Within rev-vdW-DF2, the neutral Mo vacancy in WMoSe2Te2 [No. 156] (24-atom cell) is found to have a mean outward shift of the defect site's first shell of neighbours of -0.068 Å and a largest shift of a host atom of 0.132 Å. Within DFT-PBE, a neutral Ir-on-Mn antisite in FeIrMn2 [No. 225] (32-atom cell) is found to have a mean outward shift of the defect site's first shell of neighbours of 0.034 Å and a largest shift of a host atom of 0.074 Å. A neutral Ba vacancy in BaTiO3 [Pmm2] (under +1.5% of biaxial strain in the (100) plane, 30-atom cell) was studied in DFT-PBEsol, where its mean outward shift of the defect site's first shell of neighbours equals 0.044 Å and its largest shift of a host atom equals 0.073 Å. Within DFT-r2SCAN, the neutral Pd vacancy (site 2 of 2) in Pd6ZnPb [No. 123] (32-atom cell) is found to have a mean outward shift of the defect site's first shell of neighbours of -0.030 Å and a largest shift of a host atom of 0.105 Å. The neutral Ge vacancy in ordered Ge1.5Si1.5N4 [No. 174] (28-atom cell) was studied in DFT-PBEsol, where its mean outward shift of the defect site's first shell of neighbours equals 0.038 Å and its largest shift of a host atom equals 0.177 Å. The neutral Si vacancy (site 2 of 4) in PbSi4C5 [No. 160] (30-atom cell) was studied in DFT-PBE, where its mean outward shift of the defect site's first shell of neighbours equals -0.770 Å and its largest shift of a host atom equals 2.262 Å. A neutral Si-on-Ge antisite (site 5 of 5) in ordered Si0.5Ge0.5 [No. 44] (30-atom cell) was studied in DFT-PBEsol, where its mean outward shift of the defect site's first shell of neighbours equals -0.038 Å and its largest shift of a host atom equals 0.039 Å. A neutral As-on-P antisite (site 2 of 3) in Nb6AsP5 [C2] (36-atom cell) was studied in DFT-PBE, where its mean outward shift of the defect site's first shell of neighbours equals 0.043 Å and its largest shift of a host atom equals 0.049 Å. A neutral Cl-on-Br antisite in ordered LiCl0.5Br0.5 [No. 123] (32-atom cell) was studied in DFT-PBE, where its mean outward shift of the defect site's first shell of neighbours equals -0.075 Å and its largest shift of a host atom equals 0.077 Å. The neutral C vacancy (next to 3 Si and 1 Sn) in Sn2Si3C4Ge [No. 156] (40-atom cell) was studied in DFT-PBE, where its mean outward shift of the defect site's first shell of neighbours equals -0.058 Å and its largest shift of a host atom equals 0.410 Å. Within DFT-r2SCAN, the neutral Hf vacancy (next to 2 C and 4 N) in Hf2CN [No. 123] (32-atom cell) is found to have a mean outward shift of the defect site's first shell of neighbours of 0.111 Å and a largest shift of a host atom of 0.116 Å. The neutral Ni vacancy in Ni4CuAl5 [No. 83] (30-atom cell) was studied in DFT-r2SCAN, where its mean outward shift of the defect site's first shell of neighbours equals -0.053 Å and its largest shift of a host atom equals 0.070 Å. The neutral Li vacancy in Li3Mg3Hg2 [No. 187] (24-atom cell) was studied in DFT-PBEsol, where its mean outward shift of the defect site's first shell of neighbours equals -0.035 Å and its largest shift of a host atom equals 0.205 Å. The neutral Co vacancy in VCoSi [No. 216] (24-atom cell) was studied in DFT-PBE, where its mean outward shift of the defect site's first shell of neighbours equals -0.080 Å and its largest shift of a host atom equals 0.200 Å. The neutral Sb vacancy in InGa2As2Sb [No. 156] (24-atom cell) was studied in DFT (LDA), where its mean outward shift of the defect site's first shell of neighbours equals -0.202 Å and its largest shift of a host atom equals 0.377 Å. The neutral B vacancy (site 3 of 12) in GaB6As [No. 5] (32-atom cell) was studied in DFT-r2SCAN, where its mean outward shift of the defect site's first shell of neighbours equals -0.030 Å and its largest shift of a host atom equals 0.346 Å.